Simulation summary

r2SCAN+rVV10 run on AcSn2Br7 (P21/m, No. 11) finished: energy of formation = -1.4 eV/atom
DFT-r2SCAN run on YCo3 (Cmcm, No. 63) finished: energy of formation = 0.0 eV/atom
r2SCAN+rVV10 run on Bi2AlI5 (P21/m, No. 11) finished: energy of formation = -0.5 eV/atom
r2SCAN+D4 run on PCl4 (P1, No. 1) finished: energy of formation = -0.8 eV/atom
DFT-r2SCAN run on ε-Ag2V4O11 (C2/m) finished: energy of formation = -2.1 eV/atom
r2SCAN+U run on CoMn2O4 (Cm, No. 8) finished: energy of formation = -1.8 eV/atom
DFT-HSE06 run on SrCdO2 (I41/amd, No. 141) finished: energy of formation = -1.9 eV/atom
HSEsol run on Rb2ZnI4 (P21/m) finished: energy of formation = -1.3 eV/atom
HSE06+D3 run on Bi2AlS4Br (C2/m, No. 12) finished: energy of formation = -0.8 eV/atom
DFT-HSE06 run on TlLuF4 (P3121) finished: energy of formation = -3.4 eV/atom
DFT-r2SCAN run on Zn2VMoO6 (R3, No. 146) finished: energy of formation = -2.0 eV/atom
optB86b-vdW run on RaGa2Cl8 (P422) finished: energy of formation = -1.7 eV/atom
r2SCAN+rVV10 run on TlCuMnTe2 (I-4m2, No. 119) finished: energy of formation = -0.4 eV/atom
r2SCAN+rVV10 run on GdPtCuZn3 (R3m, No. 160) finished: energy of formation = -0.6 eV/atom
DFT-r2SCAN run on LuPb2 (Immm, No. 71) finished: energy of formation = -0.2 eV/atom
DFT-PBE run on V7Ga (Pm-3, No. 200) finished: energy of formation = -0.1 eV/atom